MgPb4S3Se2 in #160 | r2SCAN | electron effective mass 0.92 m0